DFT results

compound, symmetry, system, theory, remark, result
PtAgCu4, "Pm, monoclinic", (001) in-plane biaxial strain of +0.5%, PBEsol, -, maximum first-shell bond length around platinum 2.841 Å; strain perpendicular to the (001) plane -0.388 %
TiSn2PtS8, "P2/m, monoclinic", uniaxial strain ε = -1.5% along [100], PBE+D3(BJ), -, maximum first-shell bond length around platinum 2.399 Å; mean strain normal to the load axis 0.528 %
orthorhombic PtSi, Pnma, +2% uniaxial strain along [010], PBEsol, -, maximum first-shell bond length around platinum 2.906 Å; mean strain normal to the load axis -0.685 %
FeCoPtNi, Pmmm, +0.8% biaxial strain in the (001) plane, PBE, -, maximum first-shell bond length around platinum 2.615 Å; strain perpendicular to the (001) plane -0.776 %
IrPtSi2, Pmn21, -0.5% uniaxial strain along [100], r2SCAN, -, maximum first-shell bond length around platinum 3.006 Å; mean strain normal to the load axis 0.149 %
Pt3IrSi4, Pm, -1.5% biaxial strain in the (001) plane, PBE, -, maximum first-shell bond length around platinum 2.971 Å; strain perpendicular to the (001) plane 1.386 %
FePtNi2, Pmmm, -2.4% biaxial strain in the (001) plane, LDA, -, maximum first-shell bond length around platinum 2.656 Å; strain perpendicular to the (001) plane 2.644 %
PtSi2C2Sn, Imm2, +2% uniaxial strain along [100], PBE, -, maximum first-shell bond length around platinum 2.390 Å; mean strain normal to the load axis -0.319 %
Ru5Pt3Ag2, Cmmm, -, PBE, -, maximum first-shell bond length around platinum 2.820 Å
WPt, "Pmma, orthorhombic", -, r2SCAN, -, maximum first-shell bond length around platinum 2.840 Å
Ti3PtSi4, "Pm, monoclinic", (010) in-plane biaxial strain of -0.75%, PBE, -, maximum first-shell bond length around platinum 2.807 Å; strain perpendicular to the (010) plane 0.646 %
Pt3PdGeSi3, Pm, -2% uniaxial strain along [100], LDA, -, maximum first-shell bond length around platinum 2.957 Å; mean strain normal to the load axis 0.712 %
TaPt3S6Se2, "P2/m, monoclinic", (100) in-plane biaxial strain of +1%, PBE+D3(BJ), -, maximum first-shell bond length around platinum 2.526 Å; strain perpendicular to the (100) plane -1.284 %
K2PtSeS, "Pmmm, orthorhombic", (001) in-plane biaxial strain of -2.4%, LDA, -, maximum first-shell bond length around platinum 2.425 Å; strain perpendicular to the (001) plane 1.583 %
PtNiGe2, "Pmc2_1, orthorhombic", uniaxial strain ε = -1% along [001], PBE, -, maximum first-shell bond length around platinum 2.955 Å; mean strain normal to the load axis 0.393 %
FePtPdNi, "Pmmm, orthorhombic", (010) in-plane biaxial strain of +1.2%, PBE, -, maximum first-shell bond length around platinum 2.726 Å; strain perpendicular to the (010) plane -1.358 %
CoPtNi, "Imm2, orthorhombic", (001) in-plane biaxial strain of +2%, PBE, -, maximum first-shell bond length around platinum 2.706 Å; strain perpendicular to the (001) plane -1.520 %
Pt3PdGe2Si2, "Pm, monoclinic", (010) in-plane biaxial strain of +1.5%, r2SCAN, -, maximum first-shell bond length around platinum 3.145 Å; strain perpendicular to the (010) plane -1.675 %
VReIrPt, "Pmm2, orthorhombic", (001) in-plane biaxial strain of -4.5%, PBE, -, maximum first-shell bond length around platinum 2.863 Å; strain perpendicular to the (001) plane 3.497 %
Pt4GeSi3, "Pm, monoclinic", uniaxial strain ε = +1.6% along [010], PBE, -, maximum first-shell bond length around platinum 3.038 Å; mean strain normal to the load axis -0.598 %
Mn2PtNi, "Pmmm, orthorhombic", (001) in-plane biaxial strain of +0.5%, LDA, doubtful, maximum first-shell bond length around platinum 2.643 Å; strain perpendicular to the (001) plane -0.289 %
PtNiSi2, Pmn21, -, PBE, -, maximum first-shell bond length around platinum 2.834 Å
PdPt2Co3O6, C2/m, -2.4% biaxial strain in the (001) plane, PBEsol, -, maximum first-shell bond length around platinum 1.989 Å; strain perpendicular to the (001) plane 1.347 %
Mn6Pt5Cu, "Pmmm, orthorhombic", (010) in-plane biaxial strain of -0.8%, PBE, -, maximum first-shell bond length around platinum 3.008 Å
Pt4SSe4Te3, Cm, +1.2% biaxial strain in the (001) plane, r²SCAN+D3(BJ), -, maximum first-shell bond length around platinum 2.678 Å; strain perpendicular to the (001) plane -0.336 %
Co2CuPtAl4, "P1, triclinic", uniaxial strain ε = +1.6% along [001], r2SCAN, -, maximum first-shell bond length around platinum 3.041 Å; mean strain normal to the load axis -0.467 %
Ta3PtSi4, "Pm, monoclinic", (001) in-plane biaxial strain of -1%, PBEsol, -, maximum first-shell bond length around platinum 2.371 Å; strain perpendicular to the (001) plane 1.816 %
Li2Pt5Zn5, "Cmm2, orthorhombic", -, PBEsol, -, maximum first-shell bond length around platinum 3.216 Å
Pt7NiGe3Si5, "Pm, monoclinic", (001) in-plane biaxial strain of +1.2%, PBEsol, -, maximum first-shell bond length around platinum 3.004 Å; strain perpendicular to the (001) plane -1.268 %
Co2PtPd, "Cmmm, orthorhombic", uniaxial strain ε = -1% along [001], PBE, -, maximum first-shell bond length around platinum 2.683 Å; mean strain normal to the load axis 0.271 %
TiPt2NiSi4, "Pm, monoclinic", uniaxial strain ε = +0.75% along [010], PBE, -, maximum first-shell bond length around platinum 2.976 Å; mean strain normal to the load axis -0.259 %
PtPdGe2, Pmc21, +1% uniaxial strain along [001], PBEsol, -, maximum first-shell bond length around platinum 2.991 Å; mean strain normal to the load axis -0.388 %